Task: estimate the LAK on r2SCAN geometries result for an O atom (bonded to 1 In, 1 Ga and 1 Zn; 3.46 Å from the defect) at an O vacancy (charge 0; the missing O was bonded to 2 Ga and 1 Zn; nearest metals Ga at 1.6 Å, Zn at 1.6 Å, Ga at 1.7 Å, Zn at 3.1 Å and In at 3.3 Å) in amorphous InGaZnO4 (a-InGaZnO4) (remark: such values missed their lab check; a learned potential made the glass).
Answer: quadrupole coupling C_Q of ¹⁷O 4.01 MHz

Q: What does HSE06+rVV10 on r2SCAN+rVV10 geometries give for isolated Ir atom on substrate-free 1T-ZrS2 single layer with a cross-layer S vacancy pair on nearest-neighbour top and bottom sites (remark: the same calculation in r2SCAN+rVV10 missed its lab check; the empty opening is metastable)?
A: The binding energy (at its deepest site, against the free atom, positive if bound) is 7.57 eV, the energy relative to the free atom (at the transition state for passing through) is -5.86 eV, the energy relative to an adatom on the pristine sheet (at its deepest site) is -2.44 eV and the energy relative to an adatom on the pristine sheet (at the transition state for passing through) is -0.73 eV.

Task: estimate the r2SCAN+rVV10//rev-vdW-DF2 result for Ir3Si (I4/mcm).
Answer: harmonic enthalpy of formation at 298 K -0.395 eV/atom

Q: What does B2GP-PLYP-D3(BJ)//ωB97X-D3(BJ) give for gaseous NbOCl2 (name: dichlorooxoniobium) (remark: not checked against measurements; a ground state's spin is unsure)?
A: The adiabatic electron affinity is 2.01 eV and the anion vertical detachment energy is 2.26 eV.

Q: What does ωB97X-D3(BJ) give for gaseous GeF(OH)2⁻ (singlet, anion of: fluorodihydroxogermanium)?
A: The Ge-F distance is 1.864 Å, the shortest Ge-O distance (center to ligand) is 1.857 Å, the longest Ge-O distance (center to ligand) is 1.877 Å, the smallest F-Ge-O angle is 90 degrees, the largest F-Ge-O angle is 98 degrees and the O-Ge-O angle is 96 degrees.

Task: estimate the r2SCAN+rVV10 result for the reaction Si-O + HF → Si-F + H-O of one molecule with one Si-O bond in non-crystalline Zn2SiO4 (at one 1.6 Å bond picked for a low transition state, with the attacked Si bonded to 4 O, and the leaving O to 1 Si and 1 Zn at an angle of 109° to the bond, at the transition state) (remark: a learned potential made the glass; other bonds change too; a higher saddle may lie on the way).
Answer: distance from the attacked Si to the leaving O 1.70 Å, distance from the attacked Si to the molecule's F 2.16 Å, distance from the molecule's F to the transferred H 2.12 Å and distance from the leaving O to the transferred H 1.00 Å

Q: What does PBEsol on HSE06 geometries give for the Al-F pair (Al_Si–F_i) in low quartz (silica) (charge +1, spin 1/2, about C1 symmetry, nucleus: Si with 4 O at 1.59 to 1.66 Å, 1.66 Å from the atom with the most spin) (remark: a lower, rearranged state exists; HSE06, which gave the structure, may spread the hole too far)?
A: The net spin on the atom (in its Voronoi cell) is -0.007 electrons.

Q: What does optB88-vdW//rev-vdW-DF2 give for Al(CH3)* dissociation into Al* and CH3* on Ni(111) (remark: this method puts whole depositions too far uphill)?
A: The reaction energy (each species adsorbed separately) is 0.68 eV.

Q: What does ωB97M-V//ωB97X-D3(BJ) give for the gas-phase dissociative electron attachment e⁻ + MoCp(OH)2 → MoCp(OH)⁻ + OH (remark: not checked against measurements; a ground state's spin is unsure)?
A: The thermochemical threshold energy at 0 K is 3.45 eV.

Q: What does one-shot HSE06 on r2SCAN+rVV10 orbitals and geometries give for a free-standing (112) film of 2 cation layers cut from anatase (I41/amd) TiO2 (bare) (remark: not checked against measurements; the film left that phase as it relaxed, and what it became depends on the search; one-shot gaps come out too wide in this compound; the k-mesh can miss a band edge)?
A: The electron affinity (mean of both faces) is 3.73 eV and the calculated band gap (counting any surface states) is 5.58 eV.

Q: What does r2SCAN+rVV10//rev-vdW-DF2 give for MoCl5 on Zn-precovered Mo(110) (14.3 Zn/nm²) (slab area 1.12 × 10⁻¹⁴ cm² per cell) (remark: the same calculation in rev-vdW-DF2 missed its lab check on clean surfaces; an adsorbed state may be short-lived; it may split as it lands)?
A: The change in adsorption energy from the clean surface (positive if weaker) is 3.10 eV.

Task: estimate the ωB97M-V//ωB97X-D3(BJ) result for the gas-phase electron–IrOCl2 collision process yielding the IrOCl⁺ fragment ion, a neutral Cl atom and 2 free electrons (remark: not checked against measurements).
Answer: thermochemical threshold energy at 0 K 13.05 eV